formula  case  theory  remark  E_IS relative to neutral DB + NH₃(g) [eV]
trivalent Si center back-bonded to two Si atoms and one O atom near the Si(001)/SiO₂ interface  1.2 Å into the Si from interface 1, total charge 0, reaction: Si• + NH3 → Si-NH2 + H  HISS  one path at one site in one model; the released atom ends up bonded, not free; an end point may not be fully relaxed; not checked against measurements  0.07